DFT results

| formula | space group | case | functional | remark | surface formation energy [J m⁻²] |
|---|---|---|---|---|---|
| Rb$_{2}$BrCl$_{5}$(11$\bar{2}$3) surface | R$\bar{3}$m | - | r2SCAN+rVV10 | - | 0.27 |
| Mn$_{3}$Al$_{4}$Ge$_{2}$ (manganese aluminum germanide) | Fdd2 | (010) surface | r2SCAN meta-GGA | - | 0.99 |
| TiSiC$_{2}$(11$\bar{2}$0) surface | P3m1 | - | r2SCAN meta-GGA | - | 2.83 |
| LiIn$_{3}$GaP$_{3}$TeS(010) surface | C2 | - | r2SCAN+rVV10 | - | 0.51 |
| YTa$_{2}$N$_{4}$ (yttrium tantalum nitride) | Cmcm | (110) surface | r2SCAN meta-GGA | - | 1.71 |
| OsBeGe (osmium beryllium germanide) | I4mm | (101) surface | r2SCAN meta-GGA | may be polar | 2.33 |
| In$_{3}$W$_{2}$Se$_{7}$ (indium tungsten selenide) | P$\bar{6}$ | (10$\bar{1}$4) surface | r2SCAN+rVV10 | may be polar | 0.66 |
| K$_{2}$PrSbS$_{4}$(100) surface | P2/c | - | r2SCAN+rVV10 | may be polar | 1.07 |
| NaSr$_{2}$SbO(112) surface | P4/mmm | - | r2SCAN+rVV10 | - | 0.89 |
| ZnWN2 | R3m | (0001) surface | r2SCAN meta-GGA | - | 1.79 |
| nitratine (NaNO3) | R-3c | (01-18) surface | r2SCAN meta-GGA | - | 0.29 |
| ThOs$_{4}$Sb$_{12}$ (thorium osmium antimonide) | Im$\bar{3}$ | (310) surface | r2SCAN meta-GGA | - | 1.24 |